* OH-terminated amorphous SiO$_{2}$ (4.1 OH nm⁻²), N atom (in C2H7NSi; bonded to 2 C and Si) of the adsorbed product of the step O-H* + O-SiH(NMe2)2* → (O)2SiH(NMe2)* + HNMe2 (earlier: SiH(NMe2)3 binds at O-H and loses NMe2 as HNMe2), surface concentration Γ = 0.69 nm⁻²: r2SCAN ΔSCF on r2SCAN+rVV10 geometries (remark: its lab check passed, but had no case like this; one small patch, and a learned potential made the glass; the surface is metastable, as it has a lower form; the product may have lower forms) core-level N 1s binding energy (from the vacuum level of the adsorbate-free surface, calibrated to one measured line) 404.37 eV
* β-Si3N4(0001) with 6.0 NH2 and 6.0 NH per nm², surface N atom (bonded to H and 2 Si; donating an H bond to N; 1.5 Å below the surface's top heavy atom; one of 9 alike): PBEsol ΔSCF on r2SCAN+rVV10 geometries (remark: its lab check passed, but had no case like this) core-level N 1s binding energy (from the vacuum level, calibrated to one measured line) 401.04 eV, core-level N 1s binding-energy shift (relative to the substrate's own line) 0.48 eV
* (111) face of TiN with a full O adlayer, one-third H-capped, occupying the positions of the missing next N layer, N atom (in C6H20N3Sn, which has no bond to the surface; bonded to 2 C and Sn) of reacted Sn(NMe2)4 (split into C6H20N3Sn (with H2 from the slab, with no bond to the surface) and C2H7N (with H from the slab, with no bond to the surface)), surface concentration Γ = 1.08 nm⁻²: PBEsol ΔSCF on r2SCAN+rVV10 geometries (remark: its lab check passed, but had no case like this; an idealized termination; other products may be lower; the hole is probably overscreened in this small cell; a charge-transfer final state, so the main line may lie higher) core-level N 1s binding energy (from the Fermi level, calibrated to one measured line) 398.75 eV, core-level N 1s binding-energy shift (relative to the substrate's own line) 1.32 eV